Task: estimate the HSE06 result for Ca2Mn2Si4O11(OH)4·2H2O (space group C2).
Answer: electronic dielectric constant 2.79, refraction index 1.67, birefringence 0.068, below-gap reflectance 0.063 and electronic polarizability 30.1 Å³ per formula unit
Experiment gives Ca2Mn2(Si4O11(OH)2)(OH)2(H2O)2 (ruizite) a refractive index of 1.715 (at 589 nm, middle principal value).

Q: What does r²SCAN give for TaLaNaKO5 (space group P4/nmm, No. 129)?
A: The average frequency weighted by the K partial VDOS is 101 cm^-1, the average frequency weighted by the Na partial VDOS is 225 cm^-1, the average frequency weighted by the La partial VDOS is 139 cm^-1, the average frequency weighted by the Ta partial VDOS is 189 cm^-1 and the average frequency weighted by the O partial VDOS is 409 cm^-1.

Q: What does r²SCAN give for the O 1s core level of RhScSr3O6 (space group R-3c, No. 167) (reference: IrO2, in space group 136)?
A: The binding energy EB (E_VBM = 0) is 529.00 eV, the core-level shift is -1.00 eV, the initial-state contribution to the binding energy shift is -2.27 eV and the final-state part of the XPS binding energy shift is 1.27 eV.

Q: What does r²SCAN with spin–orbit coupling give for holes in BiCa3P (space group Pnma, No. 62) (remark: The undoped crystal's own electrons and holes change the coefficient by 10 μV/K or more up to 10¹⁸ per cm³ at 900 K, and the second set's often at heavier doping and lower temperature too. Those values hang on the gap, and on giving electrons and holes the same relaxation time. r2SCAN usually makes a gap too narrow. HSE06 gives these bands a gap of 1.12 eV)?
A: The thermopower at 900 K for a doping level of 1e+18 cm⁻³ is 609 μV K⁻¹, the thermopower at 900 K for a doping level of 1e+19 cm⁻³ is 426 μV K⁻¹, the thermopower at 900 K for a doping level of 1e+20 cm⁻³ is 241 μV K⁻¹ and the thermopower at 900 K for a doping level of 1e+21 cm⁻³ is 85 μV K⁻¹.